Calculated properties

Formula & Case & Theory & Remark & Core-level Al 2p3/2 binding energy (from the vacuum level of the adsorbate-free surface, calibrated to one measured line) [eV] \\
\hline
bare a-Al₂O₃ & surface Al atom (bonded to 3 O, and to C of the adsorbate; 0.2 Å below the adsorbate-free surface's top heavy atom) beside reacted AlMe3 (split into C2H6Al (on Al and O) and CH3 (on Al)), adsorbate coverage of 0.90 per nm² & PBEsol ΔSCF on r²SCAN+rVV10 geometries & its lab check passed, but had no case like this; one small patch, and a learned potential made the glass; its calibration, in a metal, may not carry over; other products may be lower & 80.14 \\